Computed values

Pd4NiAuSn2 (Pmmm), on the lattice of Pd4NiCuSn2
functional: DFT (r2SCAN)
mean distance to the nearest neighbour: 2.727 Å
mean distance from the Au site to its 12 nearest neighbours: 2.771 Å

BiOBr, nanosheet, in the BiOCl lattice
functional: DFT (r2SCAN)
mean distance to the nearest neighbour: 2.604 Å
height between the outermost atoms: 5.794 Å
mean distance from the Br site to its 8 nearest neighbours: 3.332 Å

LaRuN2 (lanthanum ruthenium nitride) (P3121), in the LaFeN2 lattice
functional: DFT (r2SCAN)
mean distance to the nearest neighbour: 2.039 Å
mean distance from the Ru site to its 4 nearest neighbours: 1.926 Å

ordered Sr0.5Ca0.5Co2C2 (I422), in the SrCaCo4N4 lattice
functional: DFT (r2SCAN)
mean distance to the nearest neighbour: 1.995 Å
mean distance from the C site to its 3 nearest neighbours: 1.760 Å

Ce2IrGe (cerium iridium germanide) (P21/m), in the La2IrGe lattice
functional: DFT (PBEsol)
mean distance to the nearest neighbour: 2.851 Å
mean distance from the Ce site to its 7 nearest neighbours: 3.118 Å

Sc2Co3Ir3B4 (scandium cobalt iridium boride) (P6/mmm), [1-100]–[0001] shear strain: +3.38%
functional: DFT (r2SCAN)
mean distance to the nearest neighbour: 2.191 Å
shortest distance from B to its first shell of neighbours: 1.995 Å
longest distance from B to its first shell of neighbours: 2.225 Å

CrRu3 (Pm-3m), on the lattice of CrCo3
functional: DFT (PBEsol)
mean distance to the nearest neighbour: 2.426 Å
mean distance from the Ru site to its 12 nearest neighbours: 2.426 Å

TiVPtS6 (titanium vanadium platinum sulfide) (Cm), (010) biaxial strain, ε_∥ = -3%, ε_⊥ = 0
functional: r2SCAN+D3(BJ)
mean distance to the nearest neighbour: 2.329 Å
shortest distance from Ti to its first shell of neighbours: 2.328 Å
longest distance from Ti to its first shell of neighbours: 2.482 Å

FeNi2B (iron nickel boride) (Pnma), (001) biaxial strain, ε_∥ = +1.5%, ε_⊥ = 0
functional: DFT (PBEsol)
mean distance to the nearest neighbour: 2.039 Å
shortest distance from Ni to its first shell of neighbours: 2.025 Å
longest distance from Ni to its first shell of neighbours: 2.028 Å

Th4N2Sb2SO (C222), in the Th4N2Bi2SO lattice
functional: DFT (r2SCAN)
mean distance to the nearest neighbour: 2.631 Å
mean distance from the Sb site to its 20 nearest neighbours: 3.851 Å

cubic Ti3Sb, (001) biaxial strain, ε_∥ = -2.4%, ε_⊥ = 0
functional: DFT (r2SCAN)
mean distance to the nearest neighbour: 2.621 Å
shortest distance from Ti to its first shell of neighbours: 2.517 Å
longest distance from Ti to its first shell of neighbours: 3.173 Å

intermetallic CaMg5InGa (C2/c), in the CaMg5AlGa lattice
functional: DFT (r2SCAN)
mean distance to the nearest neighbour: 2.844 Å
mean distance from the In site to its 9 nearest neighbours: 2.971 Å

ordered PdTe0.5Se1.5 (Pc), (010) biaxial strain, ε_∥ = +1.5%, ε_⊥ = 0
functional: rev-vdW-DF2
mean distance to the nearest neighbour: 2.575 Å
shortest distance from Te to its first shell of neighbours: 2.653 Å
longest distance from Te to its first shell of neighbours: 2.721 Å

Ni3AuSn2Sb (nickel gold tin antimonide) (Cm), (001) biaxial strain, ε_∥ = +3%, ε_⊥ = 0
functional: DFT (r2SCAN)
mean distance to the nearest neighbour: 2.599 Å
shortest distance from Au to its first shell of neighbours: 2.633 Å
longest distance from Au to its first shell of neighbours: 2.854 Å

intermetallic ZrMnPt2 (P4/mmm), in the ZrMnRh2 lattice
functional: DFT (PBEsol)
mean distance to the nearest neighbour: 2.722 Å
mean distance from the Pt site to its 12 nearest neighbours: 2.792 Å

La2Al (Pnma), on the lattice of La2Pt
functional: DFT (r2SCAN)
mean distance to the nearest neighbour: 3.123 Å
mean distance from the Al site to its 7 nearest neighbours: 3.219 Å

Ca7Bi3O2 (calcium bismuth oxide) (I4/mmm), in the Sr7Bi3O2 lattice
functional: DFT (PBEsol)
mean distance to the nearest neighbour: 2.854 Å
mean distance from the Ca site to its first shell of neighbours: 3.309 Å

thoreaulite (Ta2SnO6), uniaxial [010] strain of +2%, laterally clamped
functional: hybrid DFT (HSE06)
mean distance to the nearest neighbour: 1.934 Å
shortest distance from Ta to its first shell of neighbours: 1.865 Å
longest distance from Ta to its first shell of neighbours: 2.150 Å

Cs3GeSb3 (Cm), in the Cs3PbSb3 lattice
functional: DFT (r2SCAN)
mean distance to the nearest neighbour: 3.280 Å
mean distance from the Ge site to its 3 nearest neighbours: 2.809 Å

RbKNaAgF6 (F-43m), in the RbKNaCuF6 lattice
functional: DFT (r2SCAN)
mean distance to the nearest neighbour: 2.221 Å
mean distance from the Ag site to its 6 nearest neighbours: 2.039 Å

intermetallic HfMnAu6 (C2/m), uniaxial [010] strain of +3.6%, laterally clamped
functional: DFT (PBEsol)
mean distance to the nearest neighbour: 2.845 Å
shortest distance from Hf to its first shell of neighbours: 2.879 Å
longest distance from Hf to its first shell of neighbours: 2.980 Å

intermetallic Ta4Nb3 (P6/mmm), in the Ta4V3 lattice
functional: DFT (r2SCAN)
mean distance to the nearest neighbour: 2.584 Å
mean distance from the Nb site to its 4 nearest neighbours: 2.484 Å

PdPb4 (Ccce), on the lattice of PdSn4
functional: DFT (PBEsol)
mean distance to the nearest neighbour: 2.758 Å
mean distance from the Pb site to its 2 nearest neighbours: 2.794 Å

MgCdTe2 (Amm2), +3% uniaxial strain along [010], other dimensions held
functional: hybrid DFT (HSE06)
mean distance to the nearest neighbour: 2.829 Å
shortest distance from Te to its first shell of neighbours: 2.818 Å
longest distance from Te to its first shell of neighbours: 2.951 Å